Computed values

- boron subarsenide (No. 166): r2SCAN+rVV10 elongation of the Wulff polyhedron 1.078, flatness of the Wulff construction 1, proportion of the equilibrium particle surface occupied by the dominant facet type 47 %, average surface energy of the equilibrium crystal shape 2.57 J/m², formation energy at a particle size of 5 nm -0.020 eV atom⁻¹, equilibrium crystal shape (ECS) sphericity Ψ 0.93